- Rb2TlFeCl6 in R-3m: r2SCAN+U+rVV10 enthalpy of formation -1.56 eV atom⁻¹
- Ca₃PtBi₂ in Pnma: r2SCAN+rVV10 enthalpy of formation -0.99 eV atom⁻¹
- BiRh₂O₅ in Cmcm: DFT-r2SCAN enthalpy of formation -1.00 eV atom⁻¹
- AgInSnSe₃ in Cmcm: r2SCAN+rVV10 enthalpy of formation -0.45 eV atom⁻¹
- AuRhS₂ in P2/c: DFT-r2SCAN enthalpy of formation -0.45 eV atom⁻¹
- BaSrMgSn in F-43m: DFT-r2SCAN enthalpy of formation -0.45 eV atom⁻¹
- C₁₆H₁₇N in P2₁: r2SCAN+rVV10 enthalpy of formation -0.01 eV atom⁻¹
- Nb7Te6 in P-1: DFT-r2SCAN enthalpy of formation -0.48 eV atom⁻¹
- MgGa₂HfO₆ in R3: DFT-r2SCAN enthalpy of formation -2.71 eV atom⁻¹
- PtS₂Cl₈ in P2₁/c: r2SCAN+rVV10 enthalpy of formation -0.52 eV atom⁻¹
- BiNiIn₂O₆ in R3: r2SCAN+U enthalpy of formation -1.49 eV atom⁻¹
- Co₆NiP₄ in P-6m2: DFT-r2SCAN enthalpy of formation -0.43 eV atom⁻¹